DFT results

1. intermetallic Er₂Fe₃Al (space group R3̄m): r2SCAN+DMFT at 600 K with a fixed double counting, paramagnetic, with an assumed rate for phonons electrical resistivity at 600 K from dynamical mean-field theory 112 uOhm cm
2. intermetallic HfMn₆GaSn₅ (space group P6̄m2): r2SCAN+DMFT at 600 K with a fixed double counting, paramagnetic, with an assumed rate for phonons electrical resistivity at 600 K from dynamical mean-field theory 224 uOhm cm, Seebeck coefficient S at T = 600 K from dynamical mean-field theory -2.3 μV K⁻¹
3. intermetallic Ti₃TaCo₈ (space group R3m): r2SCAN+DMFT at 600 K with a fixed double counting, paramagnetic, with an assumed rate for phonons (remark: with mostly assumed scattering) electrical resistivity at 600 K from dynamical mean-field theory 52 uOhm cm, Seebeck coefficient S at T = 600 K from dynamical mean-field theory -11.1 μV K⁻¹
4. MnCo₃Ge₂ (manganese cobalt germanide) (space group Pmma), double counting: fixed, bands: r2scan, kelvin: 600: r2SCAN+DMFT at 600 K with a fixed double counting, paramagnetic, with an assumed rate for phonons electrical resistivity at 600 K from dynamical mean-field theory 122 uOhm cm, Seebeck coefficient S at T = 600 K from dynamical mean-field theory 2.6 μV K⁻¹